Computed values

compound & symmetry & case & functional & remark & result \\
\hline
Cs2NaPd3IrTe6 & R-3m & temperature: 300, bands: hse06, carriers: holes, doping: 19 & r²SCAN's bands fitted to HSE06's (with spin-orbit coupling) & - & E_CBM − E_VBM of the bands used (HSE06+SOC) 1.04 eV \\
Cr₅B₃ & I4/mcm & - & r2SCAN & - & net magnetic moment μ 0.00 μB/atom \\
Na2Li2B2O5 & Cmcm & - & HSE06 & - & calculated minimum vertical gap between the valence and conduction bands 6.26 eV \\
Zr2Ir2GeTe & P-4m2 & (001) surface & PBEsol & may be polar & surface formation energy 1.86 J m⁻² \\